Computed values

At the r²SCAN level, orthorhombic CeV2O9I (Pbcm) shows a Ce 5d electron count per atom (filled states) of 1.1, a DOS-weighted average of E − E_VBM over occupied Ce 5d states of -5.53 eV, a Ce 4f electron count per atom (filled states) of 1.1, a DOS-weighted average of E − E_VBM over occupied Ce 4f states of -0.52 eV, a V 3d electron count per atom (filled states) of 2.9 and a DOS-weighted average of E − E_VBM over occupied V 3d states of -5.73 eV.
According to r²SCAN, tetragonal Zn4Mg8Ca (I4/mmm) has a Zn 3d electron count per atom (filled states) of 10 and a DOS-weighted average of E − EF over occupied Zn 3d states of -7.54 eV.